Compound & Space group & System & Theory & Remark & Result \\
\hline
C & - & B migration by the vacancy mechanism, diamond-cubic, on C's site, paired with a vacancy of C, charge -2, unpaired electrons: 1 & r²SCAN & this method missed its lab check & E_m (3D) 3.53 eV \\
Al0.933Rh0.067P & #216 & substitutionally disordered alloy & r²SCAN & - & average aluminum–phosphorus nearest-neighbour (NN) separation 2.37 Å; average rhodium–phosphorus nearest-neighbour (NN) separation 2.29 Å \\
BaGe2 & Pnma & (001) surface, ending in Ba over 2 Ge & r²SCAN & - & directionally averaged tensile surface stress 0.3 N/m \\
LiPrO2 & #14 & zirconium-on-praseodymium substitution & r2SCAN with HSE06 band edges & further charges may be stable & zero-phonon line energy E_ZPL for capture of a hole by the defect with charge 0 4.14 eV; relaxation energy for hole capture in charge state 0 1.09 eV; mean phonon energy E_ph for capture of a hole by the 0 charge state 56 meV; lower limit of the Huang-Rhys parameter for hole capture at q = 0 19.3; ΔE_b (classical, nonradiative hole capture, q = 0) 2.15 eV; emission maximum assuming radiative hole capture by a center of charge 0 3.05 eV \\
Ni0.5Co0.5Ta2O6 & #136 & substitutionally disordered alloy & HSE06 & - & calculated band gap 3.95 eV \\
Mo0.738Cr0.262Si2 & P6222 & random alloy & HSE06 & - & calculated direct gap E_g^dir 1.17 eV; calculated band gap bowing parameter -0.11 eV \\
Ba2YRu0.5Ir0.5O6 & #225 & substitutionally disordered alloy & r²SCAN & - & volume 14.6 A^3/atom \\
Sr2ZnBiP & #11 & missing zinc atom & r2SCAN+rVV10 with HSE06 band edges & - & (-1/0) level relative to the valence band maximum 0.12 eV; (-1/0) level's depth below the conduction band minimum 0.72 eV; (-2/-1) level relative to the valence band maximum 0.30 eV; (-2/-1) level's depth below the conduction band minimum 0.54 eV \\
(10-3) YTa3N6 surface & #11 & terminated by N over N and N, from the bulk band edges & r²SCAN & - & electron affinity χ 4.73 eV \\
RuPSe & #14 & missing ruthenium atom & r2SCAN with HSE06 band edges & further charges may be stable & luminescence band width at room temperature for capture of an electron by the defect with charge +1 0.18 eV \\
(110) Sc3Ag4 surface & #139 & terminated by Sc3Ag4 over Sc3Ag4 & r²SCAN & - & outward displacement of the outermost Ag atoms relative to the slab centre -0.05 Å; outward displacement of the outermost Sc atoms relative to the slab centre -0.04 Å \\
(010) Ba7B4S13 surface & #15 & terminated by S over 2 S & r2SCAN+rVV10 & - & γ_surf 0.37 J m-2 \\